Simulation summary

According to r2SCAN-D4//ωB97X-D3(BJ), the reactant complex of the gas-phase abstraction Ir(EtCp)(chd) + OH → Ir(cyclo[CH2CHCHCHCHCH])(EtCp) + H2O (doublet; chd: 1,3-cyclohexadiene) (remark: not checked against measurements) has an enthalpy relative to the separated reactants at 298 K of -130.7 kJ/mol.

At the PW6B95-D3(BJ)//ωB97X-D3(BJ) level, the product complex of the gas-phase ligand exchange Ru(CH3)Cp(CO)2 + BH3 → RuHCp(CO)2 + BH2CH3 (singlet) (remark: not checked against measurements) shows an enthalpy relative to the separated reactants at 298 K of -112.8 kJ/mol.

At the PBE0-D3(BJ)//ωB97X-D3(BJ) level, the post-reactive complex for IrCl₃ + AlH₃ → IrHCl₂ + AlH₂Cl (ligand exchange, gas phase) (triplet) (remark: not checked against measurements; strong spin-orbit coupling is left out) shows an enthalpy relative to the separated reactants at 298 K of -354.7 kJ/mol.

At the ωB97M-V//ωB97X-D3(BJ) level, the pre-reaction complex for the gas-phase abstraction reaction TaBr₅ + CH₃ → TaBr₄ + CH₃Br (doublet) (remark: not checked against measurements; strong spin-orbit coupling is left out) shows an enthalpy relative to the separated reactants at 298 K of -23.8 kJ/mol.

At the r2SCAN-D4//ωB97X-D3(BJ) level, an intermediate of the gas-phase ligand exchange Ni(acac)2 + AlH3 → NiH(acac) + AlH2(acac) (triplet, with both the old and the new bonds; acac: acetylacetonate) (remark: not checked against measurements; a ground state's spin is unsure) shows an enthalpy relative to the separated reactants at 298 K of -161.6 kJ/mol.

At the ωB97M-V//ωB97X-D3(BJ) level, the reactant complex (RC) of HfCl₄(g) + Si(OH)(OSiH₃)₃(g) → Hf(OSi(OSiH₃)₃)Cl₃(g) + HCl(g) (singlet; second reactant: a molecular model of a lone silanol; surface modeled: silica) (remark: not checked against measurements) shows an enthalpy relative to the separated reactants at 298 K of -91.6 kJ/mol.

According to PBE0-D3(BJ)//ωB97X-D3(BJ), the reactant complex of the gas-phase protolysis WOCl4 + (CH3)2NNH2 → WO(CH3N(CH3)NH)Cl3 + HCl (singlet) (remark: not checked against measurements) has an enthalpy relative to the separated reactants at 298 K of -89.1 kJ/mol.

According to r2SCAN-D4//ωB97X-D3(BJ), the pre-abstraction complex for SiH₃N(CH₃)₂ + Cl → SiH₂N(CH₃)₂ + HCl (gas phase) (doublet) (remark: not checked against measurements) has an enthalpy relative to the separated reactants at 298 K of -111.7 kJ/mol.

At the ωB97M-V//ωB97X-D3(BJ) level, the product complex of the gas-phase ligand exchange AlF3 + Zn(C2H5)2 → Al(C2H5)F2 + Zn(C2H5)F (singlet) (remark: not checked against measurements) shows an enthalpy relative to the separated reactants at 298 K of -132.4 kJ/mol.

At the PW6B95-D3(BJ)//ωB97X-D3(BJ) level, the reactant complex of the gas-phase reaction Hf(CH3O)3Cp + SiH(OSiH3)3 → Hf(Si(OSiH3)3)(CH3O)2Cp + CH3OH (singlet; second reactant: a molecular model of a hydride; surface modeled: silica) (remark: not checked against measurements) shows an enthalpy relative to the separated reactants at 298 K of -57.2 kJ/mol.

According to ωB97M-V//ωB97X-D3(BJ), an intermediate minimum on the potential energy surface for the gas-phase oxidative addition Ir(CH₂CHCH₂)(CO)₂ + H₂ → IrH₂(CH₂CHCH₂)(CO)₂ (singlet, with both the old and the new bonds) (remark: not checked against measurements) has an enthalpy relative to the separated reactants at 298 K of 19.4 kJ/mol.

At the ωB97M-V//ωB97X-D3(BJ) level, the post-reaction complex of the silylation RhCl(PF₃)₂ + Si₂H₆ → Rh(SiH₃)(PF₃)₂ + SiH₃Cl in the gas phase (singlet) (remark: not checked against measurements) shows an enthalpy relative to the separated reactants at 298 K of -146.2 kJ/mol.

At the PW6B95-D3(BJ)//ωB97X-D3(BJ) level, the HCl···Si(O)(OSiH₃)₂ reactant complex on the gas-phase reaction path to SiCl(OH)(OSiH₃)₂ (singlet; second reactant: a molecular model of a silanone, which is an Si=O; surface modeled: silica) (remark: not checked against measurements) shows an enthalpy relative to the separated reactants at 298 K of -39.1 kJ/mol.

At the ωB97M-V//ωB97X-D3(BJ) level, an intermediate complex in the ligand exchange IrF₆ + Zn(C₂H₅)₂ → Ir(C₂H₅)F₅ + Zn(C₂H₅)F in the gas phase (quartet, whose only reacting bonds are the old Ir-F and the new Zn-F) (remark: not checked against measurements; strong spin-orbit coupling is left out) shows an enthalpy relative to the separated reactants at 298 K of -202.7 kJ/mol.

At the ωB97M-V//ωB97X-D3(BJ) level, the reactant complex of the gas-phase insertion AlF3 + SiF2 → Al(SiF3)F2 (singlet) (remark: not checked against measurements) shows an enthalpy relative to the separated reactants at 298 K of -37.6 kJ/mol.

At the PW6B95-D3(BJ)//ωB97X-D3(BJ) level, the product complex of the gas-phase protolysis Rh(C2H4)2Cp + HI → Rh(C2H4)2I + CpH (singlet) (remark: not checked against measurements) shows an enthalpy relative to the separated reactants at 298 K of -30.9 kJ/mol.

At the PBE0-D3(BJ)//ωB97X-D3(BJ) level, the product complex for the gas-phase abstraction reaction MoO₂Br₂ + H → MoO₂Br + HBr (doublet) (remark: not checked against measurements) shows an enthalpy relative to the separated reactants at 298 K of -57.7 kJ/mol.

According to r2SCAN-D4//ωB97X-D3(BJ), the post-reactive complex for RhCl₃ + Al(CH₃)₃ → Rh(CH₃)Cl₂ + Al(CH₃)₂Cl (ligand exchange, gas phase) (singlet) (remark: not checked against measurements; a ground state's spin is unsure) has an enthalpy relative to the separated reactants at 298 K of -351.3 kJ/mol.

According to r2SCAN-D4//ωB97X-D3(BJ), the product complex of the gas-phase ligand exchange Rh(CH2CHCH2)3 + SiH2Cl2 → Rh(CH2CHCH2)2Cl + SiH2ClCH2CHCH2 (singlet) (remark: not checked against measurements) has an enthalpy relative to the separated reactants at 298 K of -16.3 kJ/mol.

According to PBE0-D3(BJ)//ωB97X-D3(BJ), the reactant complex of the gas-phase reaction HfCpCl3 + HOSiH2OSiH2OH → Hf(OSiH2OSiH2OH)CpCl2 + HCl (singlet; path: proton relay through the neighboring OH; second reactant: a molecular model of a pair of neighbouring silanols; surface modeled: silica) (remark: not checked against measurements) has an enthalpy relative to the separated reactants at 298 K of -82.3 kJ/mol.

At the ωB97M-V//ωB97X-D3(BJ) level, the reactant complex of the gas-phase protolysis PtCl2(CO)2 + CH3CH(CH3)OH → Pt(CH3CH(CH3)O)Cl(CO)2 + HCl (singlet) (remark: not checked against measurements) shows an enthalpy relative to the separated reactants at 298 K of -30.5 kJ/mol.

At the PW6B95-D3(BJ)//ωB97X-D3(BJ) level, the reactant complex of the gas-phase abstraction Ir(MeCp)(cod) + CH3 → Ir(cyclo[CH2CH2CHCHCH2CHCHCH])(MeCp) + CH4 (doublet; cod: 1,5-cyclooctadiene) (remark: not checked against measurements) shows an enthalpy relative to the separated reactants at 298 K of -7.7 kJ/mol.

At the ωB97M-V//ωB97X-D3(BJ) level, the post-reactive complex for MoOCl₃ + AlH(CH₃)₂ → MoH(O)Cl₂ + Al(CH₃)₂Cl (ligand exchange, gas phase) (doublet) (remark: not checked against measurements) shows an enthalpy relative to the separated reactants at 298 K of -200.9 kJ/mol.

At the r2SCAN-D4//ωB97X-D3(BJ) level, the post-reactive complex for RhCl(CO)₂ + AlH₃ → RhH(CO)₂ + AlH₂Cl (ligand exchange, gas phase) (singlet) (remark: not checked against measurements) shows an enthalpy relative to the separated reactants at 298 K of -279.2 kJ/mol.

At the ωB97M-V//ωB97X-D3(BJ) level, the reactant complex of the gas-phase oxidative addition Rh(EtCp) + NH3 → RhH(EtCp)(NH2) (triplet) (remark: not checked against measurements) shows an enthalpy relative to the separated reactants at 298 K of -100.2 kJ/mol.

According to PW6B95-D3(BJ)//ωB97X-D3(BJ), the reactant complex (RC) of the protolysis WO₂Cl₂(g) + N₂H₄(g) → WO₂(NH₂NH)Cl(g) + HCl(g) (singlet) (remark: not checked against measurements) has an enthalpy relative to the separated reactants at 298 K of -92.8 kJ/mol.

At the PBE0-D3(BJ)//ωB97X-D3(BJ) level, the reactant complex of the gas-phase abstraction RhCl(CO)2 + SiH3 → Rh(CO)2 + SiH3Cl (doublet) (remark: not checked against measurements) shows an enthalpy relative to the separated reactants at 298 K of -168.1 kJ/mol.

According to PW6B95-D3(BJ)//ωB97X-D3(BJ), the reactant complex of the gas-phase ligand exchange MoOCl3 + SiH3N(CH3)2 → MoO(N(CH3)2)Cl2 + SiH3Cl (doublet) (remark: not checked against measurements) has an enthalpy relative to the separated reactants at 298 K of -111.8 kJ/mol.

According to PBE0-D3(BJ)//ωB97X-D3(BJ), an intermediate of the gas-phase ligand exchange Ru(Me-amd)2(CO)2 + Si2H6 → RuH(Me-amd)(CO)2 + CH3NC(CH3)N(CH3)SiH2SiH3 (singlet, with both the old and the new bonds; Me-amd: N,N'-dimethylacetamidinate) (remark: not checked against measurements) has an enthalpy relative to the separated reactants at 298 K of -10.3 kJ/mol.

At the PW6B95-D3(BJ)//ωB97X-D3(BJ) level, the post-reactive complex for NbF₅ + SiH(CH₃)₃ → NbHF₄ + SiF(CH₃)₃ (ligand exchange, gas phase) (singlet) (remark: not checked against measurements) shows an enthalpy relative to the separated reactants at 298 K of -33.0 kJ/mol.

At the ωB97M-V//ωB97X-D3(BJ) level, the product complex of the gas-phase ligand exchange ScCl3 + Al(N(CH3)2)3 → Sc(N(CH3)2)Cl2 + Al(N(CH3)2)2Cl (singlet) (remark: not checked against measurements) shows an enthalpy relative to the separated reactants at 298 K of -255.1 kJ/mol.

According to ωB97M-V//ωB97X-D3(BJ), the reactant complex of the gas-phase protolysis NbBr5 + HCOOH → Nb(HCOO)Br4 + HBr (singlet) (remark: not checked against measurements) has an enthalpy relative to the separated reactants at 298 K of -74.0 kJ/mol.